DFT results

Calculations on La$_{2}$Zn$_{17}$ (space group R-3m, No. 166) (slab: large) with RPBE (remark: +0.57 eV on another face) yield an adsorption energy of H less that of CO by RPBE of 0.32 eV.
Calculations on ThCu$_{2}$As$_{2}$ (space group Pnma, No. 62) (slab: large) with RPBE (remark: +0.47 eV on another face) yield an adsorption energy of H less that of CO by RPBE of 0.74 eV.
Calculations on Pt$_{2}$Ge (space group I4/mmm, No. 139) with RPBE (remark: +0.94 eV on another face) yield an adsorption energy of H less that of CO by RPBE of 0.50 eV.